Formula & Symmetry & System & Theory & Remark & Result \\
\hline
ScPt5Si & P4/mmm & - & r²SCAN & - & bulk modulus B$_{0}$ 223 GPa \\
V$_{3}$CS(010) slab & Cmcm & - & r²SCAN & - & surface energy γ 1.24 J/m2 \\
tantalum(IV) oxide(110) slab & I4$_{1}$/a & - & r²SCAN & - & surface energy γ 1.35 J/m2 \\
LiIrPd$_{3}$Zn$_{3}$(10-11) slab & R-3m & - & BEEF-vdW, on RPBE's structures & - & adsorption energy ΔE_C calculated with the BEEF-vdW functional 2.33 eV \\
CoNi$_{4}$Cu$_{11}$ & P4/mmm & - & r²SCAN & the magnetic order is undecided & largest atom-resolved magnetic moment 2.00 μ_B; spontaneous magnetization 0.00 T; abs(P(E$_{F}$)) 0.00 %; min(E$_{non}$-FM) − E$_{FM}$ -1 meV per magnetic atom \\
CaMgSe$_{2}$ & R-3m & start: r²SCAN & G0W0 from r²SCAN & - & lowest direct QP gap from one-shot GW starting from r2SCAN 4.44 eV; difference between the direct and fundamental band gaps (G0W0 from r2SCAN) 0.04 eV \\
Ti$_{13}$W$_{2}$O$_{32}$ & C2 & - & HSE06 & - & calculated E$_{g}$ (with SOC) 3.93 eV \\
Fe$_{5}$Co$_{6}$Al & Immm & - & r²SCAN & - & net magnetic moment μ 2.07 Bohr magnetons per atom \\
Cs$_{2}$AlAsS & C2/m & - & HSE06+D3 & - & formation energy per atom -1.06 eV atom⁻¹ \\
SrTi$_{3}$O$_{7}$ & P2$_{1}$/m & - & HSE06 & - & calculated direct band gap 4.83 eV; calculated E$_{g}$ (with SOC) 4.60 eV \\
Mg$_{5}$TeSe$_{3}$S(10-14) slab & R3m & - & r²SCAN+rVV10 & - & surface energy γ 0.65 J/m2 \\
Ge2(SO3)(SeO3)3 & R-3 & - & r²SCAN+rVV10 & - & density 4.42 g cm⁻³; decomposition energy (negative if stable) 34 meV per atom; cohesive energy 4.19 eV atom⁻¹ \\
CoAl3 & Pnma & - & r²SCAN & - & density 4.14 g cm⁻³; decomposition energy (negative if stable) 16 meV per atom; cohesive energy 4.23 eV atom⁻¹; density of states at the Fermi level 0.24 per eV per atom \\
Ba$_{9}$Sn$_{11}$O$_{30}$ & P1 & - & r²SCAN & - & average volume per atom 14.1 Å3/atom \\
γ′-tetranickel nitride(100) slab & - & - & r²SCAN & on the Ni side of (100), next to Ni & r2SCAN activation energy for dissociation of adsorbed H$_{2}$O 0.50 eV; final-state energy for H$_{2}$O dissociation onto adjacent sites (r2SCAN) -1.52 eV; DFT-r2SCAN transition-state energy for bond cleavage in H$_{2}$O -0.24 eV \\
Cs$_{8}$(SH)$_{4}$(SeH)$_{3}$F(11-1) slab & Pm & - & r²SCAN+rVV10 & - & surface energy γ 0.27 J/m2 \\
CsRb$_{5}$BaBi$_{4}$Zr$_{4}$O$_{18}$ & P2/m & - & r²SCAN & - & elongation of the equilibrium crystal shape 1.07; flatness of the equilibrium crystal shape 8.19; Wulff area fraction of the main facet family 80 % \\
KNaSi$_{4}$O$_{9}$ & R3 & - & r²SCAN & - & average volume per atom 15.2 Å3/atom \\
HgZn$_{4}$Ga$_{16}$Ge$_{3}$As$_{24}$ & P2 & - & r²SCAN & - & net magnetic moment μ 0.00 Bohr magnetons per atom \\
Zn$_{2}$VN$_{3}$ & Cmc2$_{1}$ & - & r²SCAN & - & net magnetic moment μ 0.00 Bohr magnetons per atom \\
Ni$_{3}$Ga$_{3}$Ge$_{2}$(11-20) slab & R3m & no spin & r²SCAN & - & vacuum work function 4.75 eV \\
Li3SbSe4 & Pmn21 & (110) surface & r²SCAN+rVV10 & - & surface energy γ 0.30 J/m2 \\
K$_{3}$ScF$_{6}$ & C2/c & no spin & r²SCAN+rVV10 & - & formation energy per atom -3.60 eV atom⁻¹ \\
Ba$_{16}$TiOsW$_{6}$O$_{40}$ & P1 & - & r²SCAN & - & optical dielectric constant calculated with r2SCAN 4.33 \\